Simulation summary

r2SCAN predicts that TiAs2O7 (C2/c) (at 600 K) has a lattice contribution to the thermal conductivity parallel to a of 3.5 W/(m·K), a lattice thermal conductivity along the b axis of 3.0 W/(m·K) and a lattice part of the thermal conductivity along c of 3.8 W/(m·K).